We ran r2SCAN+rVV10 on Ni3PtSi4 (No. 6) (remark: doubtful: it includes the strain energy of another functional's geometry) and found that its formation enthalpy is -0.53 eV per atom. We ran MACE-MPA-0 (machine-learned potential) on Ag2MnSnS4 (I-42m) and found that its Voigt–Reuss–Hill shear modulus is 13.05 GPa, its E_VRH is 36.12 GPa, its elastic stiffness constant C11 is 61.37 GPa, its elastic stiffness constant C12 is 49.31 GPa, its elastic stiffness constant C13 is 46.51 GPa and its elastic stiffness constant C33 is 59.39 GPa.